We ran r2SCANh on LiInSi2As4 in I-4 and found that its theoretical band gap is 1.81 eV.